DFT results

[r²SCAN+rVV10] CsFeCu3As2 (space group Pnma): density = 6.53 g/cm^3, energy relative to the most stable decomposition products = 38 meV atom⁻¹, E_coh = 3.67 eV atom⁻¹, DOS(E_F) = 0.28 per eV per atom
[r²SCAN] gadolinium gallium bromide (Gd3GaBr3) (space group Pm-3m): modulus of elasticity in shear = 32 GPa, tensile modulus = 79 GPa